First-principles data

At the vdW-DF-C09 level, a (110)-oriented surface of BaCaZnAs2 (Cmc21, orthorhombic) (12.5 Å thick layer) shows an electron affinity of 1.39 eV.

At the vdW-DF-cx level, a (100)-oriented surface of MgGa2GeN4 (I-42m, tetragonal) (11.4 Å thick layer) shows an electron affinity of 5.87 eV.

According to HSE06, the (100) surface of Na2CrO4 (I-42m) (5.5 Å film) has an electron affinity of 2.70 eV.

According to HISS, a sheet of ZrSnSe4 (remark: doubtful) has an electron affinity of 4.30 eV.